Computed values

Task: estimate the r2SCAN result for Cu₃LiGe₂O₆ (space group C2/m, no. 12).
Answer: ρ 5.86 g/cm³, formation energy with respect to competing phases -26 meV atom⁻¹ and cohesive energy of the solid 4.61 eV/atom

Task: estimate the r2SCAN result for Ir₂WB₆ (space group Cmcm, no. 63).
Answer: ρ 12.63 g/cm³, formation energy with respect to competing phases 28 meV atom⁻¹, cohesive energy of the solid 6.83 eV/atom and DOS at the Fermi level 0.20 per eV per atom

Task: estimate the r2SCAN+rVV10 result for AgScP2Se6 (space group P-31c).
Answer: ρ 4.71 g/cm³, formation energy with respect to competing phases -55 meV atom⁻¹ and cohesive energy of the solid 3.70 eV/atom

Task: estimate the r2SCAN result for Bi₆CaS₄ (space group R3̄m, no. 166).
Answer: ρ 6.88 g/cm³, cohesive energy of the solid 3.10 eV/atom and DOS at the Fermi level 0.096 per eV per atom

Task: estimate the r2SCAN result for ordered CsGe₀.₇₅Si₀.₂₅ (space group P4̄3n, no. 218).
Answer: ρ 3.99 g/cm³, formation energy with respect to competing phases 0 meV atom⁻¹ and cohesive energy of the solid 2.66 eV/atom

Task: estimate the r2SCAN result for Nd₂SrB₁₅H₂ (space group I4/mmm, no. 139).
Answer: ρ 4.43 g/cm³, formation energy with respect to competing phases 37 meV atom⁻¹ and DOS at the Fermi level 0.09 per eV per atom

In the lab, NbS2 (phase not stated) shows a density of 4.4 g/cm³.
Q: What does r2SCAN+D4 give for NbS₂ (space group R3̄m, no. 166)?
A: The ρ is 4.31 g/cm³, the formation energy with respect to competing phases is 50 meV atom⁻¹ and the DOS at the Fermi level is 0.63 per eV per atom.

In the lab, VLiO3 (C2/c) shows a density of 3.005 g/cm³ (single crystal, Archimedes).
Task: estimate the r2SCAN result for VLiO₃ (space group C2/c, no. 15).
Answer: ρ 2.73 g/cm³, formation energy with respect to competing phases -7 meV atom⁻¹ and cohesive energy of the solid 5.48 eV/atom

Q: What does r2SCAN+U give for Cr12O19 (space group R-3)?
A: The ρ is 4.49 g/cm³.

Q: What does PBEsol give for Al₄Ga₂RhSr (space group P4/mmm, no. 123)?
A: The ρ is 4.85 g/cm³ and the DOS at the Fermi level is 0.30 per eV per atom.

In the lab, MgTe (phase not stated) shows a cohesive energy of 2.86 eV per atom (heats of formation). In the lab, MgTe (wurtzite, P63mc) shows a density of 3.85 g/cm³.
Q: What does r2SCAN+rVV10 give for MgTe (space group P4₂/mnm, no. 136)?
A: The ρ is 3.63 g/cm³ and the cohesive energy of the solid is 3.15 eV/atom.

Task: estimate the r2SCAN result for SnCu₂Li (space group Fm3̄m, no. 225).
Answer: ρ 7.21 g/cm³, formation energy with respect to competing phases 57 meV atom⁻¹, cohesive energy of the solid 3.30 eV/atom and DOS at the Fermi level 0.22 per eV per atom